DFT results

a Ge dangling bond (backed by two Ge and one O) with added SH near the interface of HfO2 on Ge(001), 0.3 Å into the Ge from interface 2, the lower (001) face of Ge against HfO2 by DFT-r2SCAN (remark: one site in one model; this method missed its lab check) → S-H bond length (charge state 0) 1.355 Å, harmonic S-H stretch wavenumber (charge state 0) 2478 cm-1, anharmonic S-H stretch wavenumber (charge state 0) 2307 cm-1, harmonic S-D stretch wavenumber (charge state 0) 1780 cm-1, anharmonic S-D stretch wavenumber (charge state 0) 1693 cm-1